Calculated properties

With r²SCAN+rVV10, we obtain for MoOCl4 adsorbed on a full inhibitor layer of acetic acid (bound by AcOH → C2H3O2* + ½ H2; 7.4 per nm²) on clean W(110) surface (1.48 nm² supercell) (remark: the adsorbed precursor is ionized, so this holds only at about one per cell) a shortest molybdenum–carbon distance, from the molecule to an inhibitor of 3.41 Å, a precursor Mo height above the top non-hydrogen atom of the undisturbed layer of 3.3 Å and a net Bader charge on the adsorbed molecule of -0.89 e.